Computed values

| compound | symmetry | case | theory | remark | result |
|---|---|---|---|---|---|
| zinc-blende InP | No. 216 | As<sub>In</sub> defect, zero net charge | r2SCAN + T-matrix and Boltzmann transport | this method missed its lab check | k<sub>L</sub> (300 K, defect conc. 1e17 cm⁻³) 62.6 W/(m·K); phononic thermal conductivity at 300 K with 1 × 10¹⁸ defects per cubic centimeter 54.0 W/(m·K); phonon contribution to the thermal conductivity at 300 K with 1 × 10¹⁹ defects per cm³ 35.1 W/(m·K); κ<sub>L</sub> at 300 K with 1 × 10²⁰ defects/cm³ 16.5 W/(m·K); κ<sub>L</sub> at 300 K with 1 × 10²¹ defects/cm³ 5.62 W/(m·K) |
| reaction Ti(CH3CH(CH3)O)2(NH3)* → Ti(CH3CH(CH3)OH)(CH3CH(CH3)O)(NH2)* on N/Ti-terminated TiN(100) | - | - | harmonic transition-state theory on rev-vdW-DF2 | this method missed its lab check on barriers | log10 of the forward rate constant in s⁻¹ at 200 °C 2.1; log10 of the forward rate constant in s⁻¹ at 300 °C 3.9; log10 of the forward rate constant in s⁻¹ at 400 °C 5.1; 300 °C reverse rate constant, log10(k/s⁻¹) 11.3 |
| aqueous [ZnF2(OH)(H2O)]⁻ | - | tetrahedral, singlet | ωB97M-V/SMD//B3LYP-D4 with no outer waters | - | q<sub>IAO</sub>(Zn) 1.57 e; average IAO charge per F ligand -0.89 e; IAO charge on the hydroxide ligand -0.84 e; intrinsic atomic orbital (IAO) charge of the aqua ligand 0.06 e; IAO partial charge of the most positively charged hydrogen atom 0.433 e |
| electron-induced heterolytic dissociation SnH<sub>2</sub>(CO) → SnH<sub>2</sub>⁻ + CO⁺ in the gas phase | - | - | B2GP-PLYP-D3(BJ)//ωB97X-D3(BJ) | not checked against measurements | E<sub>th</sub> (thermochemical, 0 K) 13.36 eV |
| gas-phase dissociative electron attachment e⁻ + Pt(MeCp)Me → Pt(MeCp)⁻ (rearranged) + CH3 | - | - | r2SCAN-D4//ωB97X-D3(BJ) | not checked against measurements; a ground state's spin is unsure | E<sub>th</sub> (thermochemical, 0 K) 1.31 eV |
| diamond cubic Si | - | Ta<sub>i</sub> defect, charge +2, spin 3/2, about Td symmetry, nucleus: Si with 4 Si at 2.34 to 2.36 Å, 4.83 Å from the atom with the most spin, mean of 4 alike | r2SCAN on HSE06 geometries | sensitive to the k-mesh; rough, as it's sensitive to the k-mesh; the isotropic part lacks core polarization | ²⁹Si Fermi contact term -8.50 MHz; anisotropic part b of the silicon-29 hyperfine interaction (where A∥ = a + 2b) -1.23 MHz |
| CH<sub>3</sub>N(CH<sub>2</sub>)CH<sub>3</sub>_ads → CH<sub>3</sub>N(CH<sub>2</sub>)CH<sub>2</sub>_ads + H_ads on aluminum-terminated RuAl(100) | - | - | r2SCAN+rVV10//rev-vdW-DF2 | not checked against measurements | Δ<sub>r</sub>E for separately adsorbed species 0.37 eV |
| amorphous mixed oxide of indium, gallium and zinc in the atomic proportions 1:1:4 | - | Zn atom (bonded to 5 O; 3.78 Å from the defect) at an O vacancy holding one H (charge -1; as H on metal; the missing O was bonded to 1 In and 3 Zn; nearest metals Zn at 1.6 Å, Zn at 1.8 Å, In at 2.0 Å, Zn at 2.1 Å and Zn at 3.5 Å) | r2SCAN | not checked against measurements; a learned potential made the glass; it may ionize in a larger cell; metals trap two of the electrons, and in HSE06 such forms are almost never as stable as charge +1; without the cell's charged background, about 0.2 eV higher per unit of positive charge; with the core hole its sign may differ | initial-state Zn 1s core-level shift (CLS) from the mean Zn binding energy in the defect-free film 0.12 eV; initial-state Zn 1s core-level binding energy shift relative to the same atom in the defect-free structure 0.09 eV |
| Hf(OMe)4 adsorbed on amorphous SiO2 with 4.1 OH per nm² | - | molecular adsorbate, areal density 0.69 nm⁻² | rev-vdW-DF2//r2SCAN+rVV10 | the same calculation in r2SCAN+rVV10 missed its lab check; one small patch, and a learned potential made the glass; counts from the monomer, though the vapour can be largely dimers; the surface is metastable, as it has a lower form | energy of adsorption, negative when adsorption is favorable -1.18 eV |
| free pair of neutral aluminum and tungsten atoms | - | lowest-lying state found, taken as positive with the positive pole at W | scalar-relativistic r2SCAN | - | dipole moment at a separation of 0.25 Å 1.84 D; dipole moment at a separation of 0.3 Å 1.08 D; dipole moment at a separation of 0.35 Å 0.71 D; dipole moment at a separation of 0.4 Å -0.29 D; dipole moment at a separation of 0.45 Å 2.68 D; dipole moment at a separation of 0.5 Å 1.31 D |
| addition reaction MoO<sub>2</sub>F<sub>2</sub> + Si<sub>2</sub>H<sub>6</sub> → MoO(SiH<sub>3</sub>O)(SiH<sub>3</sub>)F<sub>2</sub> in the gas phase | - | - | ωB97M-V//ωB97X-D3(BJ) | not checked against measurements | activation enthalpy ΔH‡ at 298 K for the singlet pathway from isolated reactants 111.3 kJ mol⁻¹ |
| cubic GaAs | - | Hf<sub>Ga</sub> defect | r2SCAN | - | net atomic charge of Hf from Bader analysis, defect charge state +1 1.83 e; net atomic charge of Hf from Bader analysis, defect charge state 0 1.65 e |